DFT results

tetragonal Al2FK4Nb11O20 (I4/mmm)
functional: r2SCAN
nearest neighbours (Al–O): 1.77 Å
nearest neighbours (Nb–O): 2.06 Å
nearest neighbours (Nb–F): 2.34 Å
nearest neighbours (K–F): 2.71 Å